Simulation summary

HISS predicts that the (11-20) surface of FeCo3 (R-3m) (6.2 Å film) has a workfunction of 4.0 eV.
HSE06 predicts that a (11-20)-oriented C2 In2 V1 Zr3 surface (P3m1, trigonal) (8.1 Å thick layer) has a workfunction of 3.2 eV.
HSE06 gives a (110)-oriented Sn5 Te6 surface (C2/m, monoclinic) (18.6 Å thick layer) a workfunction of 4.8 eV.
PBEsol gives the (010) surface of Au3In2Sb (Cmcm) (3.7 Å film) a workfunction of 4.1 eV.
r2SCAN predicts that a (110) slab of Nb1 Pt2 (~10 Å thick, outermost Nb replaced by Ti) has a workfunction of 4.7 eV.
PBEsol predicts that the (101) surface of Mg3Au2In (P4/mmm) (6.3 Å film) has a workfunction of 4.0 eV.
HSE06 predicts that a (101)-oriented Al5 Pt4 Rh1 surface (P4/m, tetragonal) (5.6 Å thick layer) has a workfunction of 4.5 eV.
HSE06 gives a (100)-oriented Ag1 Ni1 Zn4 surface (C2/m, monoclinic) (12.9 Å thick layer) a workfunction of 3.6 eV.
PBEsol gives a (110)-oriented Al5 Co4 Pt1 surface (P4/mmm, tetragonal) (7.9 Å thick layer) a workfunction of 5.0 eV.
LDA predicts that a (100) slab of Ni1 Se1 Si1 (~8 Å thick, outermost Se replaced by Te) (remark: doubtful) has a workfunction of 4.8 eV.
GAM predicts that the (110) surface of Y5Au4Al (P4/mmm) (5.0 Å film) has a workfunction of 3.2 eV.
WC gives a (110)-oriented Mo1 Pd1 Ta2 surface (P4/mmm, tetragonal) (11.4 Å thick layer) a workfunction of 4.7 eV.
PBEsol predicts that a (11-20)-oriented Au1 C2 In1 Ti4 surface (P-6m2, hexagonal) (7.7 Å thick layer) has a workfunction of 3.6 eV.
PBEsol gives the (001) surface of theta-CuGa2 (P4/mmm) (11.5 Å film) (remark: doubtful) a workfunction of 4.7 eV.
HSEsol predicts that a (110) film of AuCu2Zn (about 9 Å thick ({101} on the underlying tetragonal axes), with Cd for the outermost Au) (remark: doubtful) has a workfunction of 4.6 eV.
r2SCAN+SOC predicts that a (10-10)-oriented Ag7 Pd2 surface (P-31m, trigonal) (8.5 Å thick layer) has a workfunction of 4.1 eV.